DFT results

- an extra O atom in amorphous Ru46W28N26, in one cell, at the most stable site, with nearby atoms W 2.08, W 2.09, W 2.12, W 2.29 Å away, without zero-point energy: RPBE on rescaled r²SCAN geometries (remark: not checked against measurements; a most stable site has a host atom moved to another place, and a lower one may have been missed; a learned potential made the glass) solution energy per atom at the energetically most favourable site, relative to spin-triplet O2(g) -1.59 eV
- additional B atom in a-WSi2, in one cell, at the most stable site, with nearby atoms Si 2.20, W 2.23, Si 2.37, Si 2.37, W 2.39, W 2.41, W 2.45 Å away, without zero-point energy: DFT (r2SCAN) (remark: not checked against measurements; the glass itself settled at a site, which makes this unsure; a site's energy may be too low, if the glass itself settled; a most stable site has a host atom moved to another place, and a lower one may have been missed; a learned potential made the glass) solution energy at the most stable site per atom, relative to α-rhombohedral B -0.23 eV
- additional N atom in a-Ti37Al27C36, in one cell, at the most stable site, with nearby atoms Al 2.06, Ti 2.06, Ti 2.09, Ti 2.09, Ti 2.10, Ti 2.14 Å away, without zero-point energy: RPBE on rescaled r²SCAN geometries (remark: not checked against measurements; a most stable site has a host atom moved to another place, and a lower one may have been missed; a learned potential made the glass) absorption energy per atom at the most stable site relative to N2 gas -1.48 eV
- an extra Ar atom in amorphous Ti37Al27C36, in one cell, at the most stable site, with nearby atoms Al 2.72, Ti 2.78, Ti 2.90, C 2.94, Al 3.07, C 3.08, C 3.08, Ti 3.22, Ti 3.55 Å away, without zero-point energy: RPBE on rescaled r²SCAN geometries (remark: not checked against measurements; a site's energy may be too low, if the glass itself settled; a most stable site has a host atom moved to another place, and a lower one may have been missed; a learned potential made the glass) solution energy at the most stable site per atom, from Ar gas 4.22 eV
- additional Cl atom in a-W64B20N16, in one cell, at the most stable site, with nearby atoms W 2.45, W 2.49, W 2.66, W 2.73, N 2.77, N 2.81, N 2.81, N 2.82, W 2.93, W 3.09 Å away, without zero-point energy: PBEsol on rescaled r²SCAN geometries (remark: not checked against measurements; a most stable site has a host atom moved to another place, and a lower one may have been missed; a learned potential made the glass) absorption energy per atom at the most stable site relative to Cl2 gas 0.45 eV
- additional O atom in a-Mo36Si18N46, mean over cells, without zero-point energy: PBEsol on rescaled r²SCAN geometries (remark: not checked against measurements; a most stable site has a host atom moved to another place, and a lower one may have been missed; a learned potential made the glass) solution energy per atom at the energetically most favourable site, relative to spin-triplet O2(g) -3.28 eV
- an extra C atom in amorphous Ta50N32O18, mean over cells, without zero-point energy: DFT (r2SCAN) (remark: not checked against measurements; a most stable site has a host atom moved to another place, and a lower one may have been missed; a cell of the glass isn't fully settled; a learned potential made the glass) lowest-energy-site solution energy per atom vs. diamond -1.10 eV
- additional H atom in a-W2C, in one cell, at the most stable site, with nearby atoms W 2.04, W 2.05, W 2.12, W 2.12, W 2.18 Å away, without zero-point energy: PBEsol on rescaled r²SCAN geometries (remark: not checked against measurements; a learned potential made the glass) absorption energy per atom at the most stable site relative to H2 gas -0.21 eV